Crystal & Symmetry & Case & Method & Result \\
\hline
Ti$_2$Ge & P-62m & - & GGA-PBEsol & average DOS within approximately ±0.4 eV of the Fermi level 0.700 states/eV per atom \\
W3B2 & P4/mbm & Ga substituting for B, 1 in 12 & GGA-PBEsol & average DOS within approximately ±0.4 eV of the Fermi level 0.454 states/eV per atom \\
Ti$_4$C$_2$PSe & P-6m2 & B substituting for C (BC), 1 out of 8 & N12 & average DOS within approximately ±0.4 eV of the Fermi level 0.448 states/eV per atom \\
YNiB4 & I4/mmm & C substituting for B (3-fold site), 1 in 16 & r²SCAN+rVV10 & average DOS within approximately ±0.4 eV of the Fermi level 0.268 states/eV per atom \\
Fe$_4$Pt$_3$Ni$_5$ & P4/mmm & neutral Ni vacancy (VNi) (next to 4 Fe, 4 Ni and 4 Pt), 48 atoms per supercell & r²SCAN & average DOS within approximately ±0.4 eV of the Fermi level 0.776 states/eV per atom; spin polarisation in the vicinity of the Fermi level -63.12 %; total spin moment per cell 68.43 μ_B; largest atomic spin magnetic moment 3.177 μ_B \\
Ni4Cu5 & I4/mmm & Mn substituting for Ni, 1 in 12 & r²SCAN & average DOS within approximately ±0.4 eV of the Fermi level 0.720 states/eV per atom; spin polarisation in the vicinity of the Fermi level -47.33 %; total spin moment per cell 8.809 μ_B; largest atomic spin magnetic moment 3.737 μ_B \\
Ru$_2$Al$_3$ & I4/mmm & Ag substituting for Al (AgAl) (next to 6 Al and 8 Ru), 1 out of 15 & HSE & average DOS within approximately ±0.4 eV of the Fermi level 0.218 states/eV per atom \\
Zr$_3$W$_3$C$_5$ & Cm & - & revTPSS & average DOS within approximately ±0.4 eV of the Fermi level 0.375 states/eV per atom \\
GeSi$_9$C$_2$ & Pmm2 & P substituting for Si (PSi) (site 2 of 9), 1 out of 36 & r²SCAN+SOC & average DOS within approximately ±0.4 eV of the Fermi level 0.114 states/eV per atom \\
Rh$_3$CuZn$_2$ & Cmmm & - & HSE & average DOS within approximately ±0.4 eV of the Fermi level 0.622 states/eV per atom \\
CaMgCu & P2$_1$/c & In substituting for Mg (InMg), 1 out of 8 & GGA-PBEsol & average DOS within approximately ±0.4 eV of the Fermi level 0.556 states/eV per atom \\
Ta$_3$Cr & P4/mmm & - & HSE & average DOS within approximately ±0.4 eV of the Fermi level 0.950 states/eV per atom \\